Calculated properties

Calculations on Mn2CrO6 (P1) (element: Li) with r²SCAN+U yield an average voltage V_ave on Li uptake of 3.85 V and a Li insertion capacity of 51 mAh/g. With mBJ, we obtain for Ni2SbP3 (Pc) a calculated difference between the lowest direct gap and the fundamental band gap in mBJ of 0.09 eV. With DFT (r2SCAN), we obtain for Ca5Rh9B2Bi2 (P-6m2) a net magnetic moment μ of 0.00 μ_B/atom. Calculations on MnMo2O7 (R-3) with DFT (r2SCAN) yield a volume per atom of 19.2 Å3/atom. With DFT (r2SCAN), we obtain for URh2Ge2 (P4/nmm) (no spin) a volume per atom of 17.2 Å3/atom. Calculations on CuFeSiO4 (I-4) with r²SCAN+rVV10 yield a net magnetic moment μ of 0.00 μ_B/atom. With DFT (r2SCAN), we obtain for antifluorite K2S a calculated density of 1.80 g/cm³, an energy above the convex hull of competing phases of -188 meV atom⁻¹ and an atomization energy per atom of 2.82 eV/atom. When it is measured, the density is 1.74 g/cm³ and the cohesive energy is 2.89 eV per atom (heats of formation). Calculations on KScCl2F2 (P4/mmm) with GW (G0W0@r²SCAN) yield a calculated VBM–CBM gap of 8.55 eV.